Q: What does DD-PBE0 on HSE06 geometries give for a missing O atom (V(O)) in baddeleyite-type HfO2 (charge -1, spin 1/2, on the O site with 4 Hf at a mean 2.20 Å, about C1 symmetry, nucleus: Hf with 6 O at 2.08 to 2.26 Å, with the most spin) (remark: hardly checked against measurements for such a metal; the orbital term is left out, and may be large; the isotropic part lacks core polarization)?
A: The ¹⁷⁷Hf Fermi contact hyperfine interaction is -10.8 MHz and the dipolar ¹⁷⁷Hf hyperfine coupling constant T (A∥ = a_iso + 2T) is 6.74 MHz.